{"formula": "TaIr₂", "sg": "Cmmm", "case": "-4.5% [100] uniaxial strain, lateral dimensions fixed", "xc": "r²SCAN", "DOS within ~0.2 eV of E_F [states/eV per atom]": 0.441, "strain energy [meV per atom]": 52.25, "axial stress under uniaxial loading (tensile positive) [GPa]": -24.99}
{"formula": "YIr₂Ge₂", "sg": "P4/nmm", "xc": "HSE", "DOS within ~0.2 eV of E_F [states/eV per atom]": 0.361}